Calculated properties

## MgY$_{2}$Ni$_{9}$ (R3m), biaxially strained by -0.75% in the (10$\bar{1}$0) plane
SevenNet-0 (machine-learned potential) results
volume per atom: 14 Å³ per atom

## Ca$_{2}$MgTl$_{4}$Al$_{2}$ (P1)
PET-OMAD-S (machine-learned potential) results
volume per atom: 25 Å³ per atom

## V5Pd7 (C2/m)
PBEsol results
a: 8.586 Å
b: 3.786 Å
c-axis lattice parameter: 10.75 Å
calculated density: 10.03 g cm⁻³
average distance from each atom to its closest neighbor: 2.627 Å
lattice angle β of the conventional cell: 108.7 deg

## ordered In$_{0.6}$Al$_{0.4}$P (R$\bar{3}$m)
r2SCAN results
calculated density: 4.878 g cm⁻³
average distance from each atom to its closest neighbor: 2.621 Å
a: 3.758 Å
c-axis lattice parameter: 46.21 Å
mean bond length between the P site and its 6 nearest neighbours: 2.664 Å

## Al2Cd2F2GeO8Si (C2)
PBEsol results
frequency of the lowest Γ-point optical mode (negative values denote imaginary frequencies): 27.21 cm⁻¹
ε$_{∞}$ (isotropic average): 3.500
orientationally averaged refractive index in the long-wavelength limit: 1.871

## La4Au3Ge (Pmm2)
r2SCAN results
a: 4.188 Å
b: 4.656 Å
c-axis lattice parameter: 11.42 Å
calculated density: 9.091 g cm⁻³
average distance from each atom to its closest neighbor: 3.105 Å

## TiCo$_{2}$B$_{4}$ (Immm)
r2SCAN results
a: 2.989 Å
b: 3.071 Å
c-axis lattice parameter: 12.26 Å
calculated density: 6.167 g cm⁻³
average distance from each atom to its closest neighbor: 1.916 Å

## Ni$_{2}$CoGe (F$\bar{4}$3m)
PBEsol results
remark: doubtful
DOS near E$_{F}$ (about ±0.2 eV): 1.151 states/eV per atom

## zinc cyanamide (R$\bar{3}$m)
r2SCAN results
remark: doubtful
directional harmonic mean hole mass ⟨1/m$_{h}$*⟩⁻¹: 0.874 m_e

## CaAu$_{4}$In$_{2}$ (I4/mmm)
PBEsol results
volume per atom: 20 Å³ per atom

## AuAgCl6 (P312)
r2SCAN results
remark: doubtful: the gap is so narrow that the bands may be inverted
electron effective mass m*: 1.06 m_e

## SnGe$_{5}$Se$_{6}$ (P2/m)
PET-OMat-S (machine-learned potential) results
volume per atom: 24 Å³ per atom